Calculated properties

Q: What does r2SCAN+U ΔSCF, scaled to measurement give for β-Ca2O4Si [P21/c]?
A: The E_abs(Eu²⁺, lowest 4f→5d) is 2.58 eV and the Eem(Eu²⁺, 5d→4f) is 1.66 eV.